Mn₂TeS₆ in C2/m was studied in r2SCAN+rVV10, where its elastic constant (C46) equals 18.6 GPa.